Computed values

When a native Re interstitial in LiBa₂ReN₄ in P2₁/m, No. 11 is calculated with DFT-HSE06, the (0/+1) charge transition level above the VBM is 1.89 eV and the (0/+1) charge transition level below the CBM is 0.93 eV. When Mg on Dy's site in DyPS4 in I41/acd (site 8a at 0 0.25 0.38) is calculated with DD-RSH-CAM (remark: 4f levels left out), the (-1/+1) charge transition level above the VBM is 0.92 eV and the (-1/+1) charge transition level below the CBM is 2.79 eV. We ran PBE0 on a hafnium–oxygen divacancy in ordered Hf₀.₅Zr₀.₅O₂ in Pc, No. 7 (compositionally ordered alloy) (remark: the host may rearrange around v_Hf–v_O(+1); the host may rearrange around v_Hf–v_O(0)) and found that its (0/+1) charge transition level above the VBM is 1.83 eV. We ran r²SCAN with HSE06 band edges on a H interstitial in 3R-AgScO₂ and found that its (-1/+1) charge transition level above the VBM is 2.44 eV and its (-1/+1) charge transition level below the CBM is 1.07 eV. When O on F's site in Sn(PF6)F in P1 (site 1a at 0.03 0.95 0.43) is calculated with DD-RSH-CAM, the (0/+1) charge transition level above the VBM is 2.45 eV, the (0/+1) charge transition level below the CBM is 5.95 eV, the (-1/0) charge transition level above the VBM is 2.76 eV and the (-1/0) charge transition level below the CBM is 5.64 eV. When Nb on Zr's site in La2Zr2O7 in C2/m is calculated with DD-RSH-CAM, the (0/+1) charge transition level above the VBM is 5.46 eV, the (0/+1) charge transition level below the CBM is 1.74 eV, the (-1/0) charge transition level above the VBM is 6.29 eV and the (-1/0) charge transition level below the CBM is 0.91 eV. When Li at the Hg position in ordered Hg₀.₅Zn₀.₅Te in P4̄m2, No. 115 is calculated with DFT-HSE06, the (-1/0) charge transition level above the VBM is 0.02 eV and the (-1/0) charge transition level below the CBM is 0.95 eV. When O on S's site in NbS3 in P21/c (site 4e at 0.38 0.16 0.59) is calculated with r²SCAN+rVV10 with HSE06 band edges, the (0/+1) charge transition level above the VBM is 0.45 eV, the (0/+1) charge transition level below the CBM is 0.65 eV, the (-1/0) charge transition level above the VBM is 0.93 eV and the (-1/0) charge transition level below the CBM is 0.17 eV. When a Zn monovacancy in ordered Cd₀.₂₅Zn₀.₇₅Se in Amm2, No. 38 (2a site at (0, 0, 0.5)) is calculated with r²SCAN+rVV10 with HSE06 band edges (remark: further charges may be stable), the (-2/-1) charge transition level above the VBM is 0.76 eV and the (-2/-1) charge transition level below the CBM is 1.27 eV. When F at the O position in O-form phosphorus pentoxide (16b site (0.08, 0.31, 0.02)) is calculated with DFT-HSE06, the (-1/+1) charge transition level above the VBM is 4.53 eV and the (-1/+1) charge transition level below the CBM is 3.09 eV. We ran DFT-r2SCAN on Be on Si's site next to Ga on Si's site in 4H-SiC in P63mc and found that its (-1/0) charge transition level above the VBM is 0.17 eV, its (-2/-1) charge transition level above the VBM is 0.71 eV and its (-3/-2) charge transition level above the VBM is 1.43 eV. We ran DFT-HSE06 on Mg at the Cu position in ordered CuIn₀.₅Al₀.₅Te₂ in I4̄2m, No. 121 (remark: further charges may be stable) and found that its (0/+1) charge transition level above the VBM is 1.17 eV and its (0/+1) charge transition level below the CBM is 0.02 eV.